Simulation summary

DFT-HSE06 run on orthorhombic AlZn2NO2 (Cmc21) finished: volume per atom = 11.4 Å3/atom